DFT results

BaSrB2Se5 (space group P1)
functional: DFT-HSE06
theoretical energy band gap: 2.9 eV

NaBC (space group P63/mmc)
functional: DFT-PBEsol
theoretical energy band gap: 0.8 eV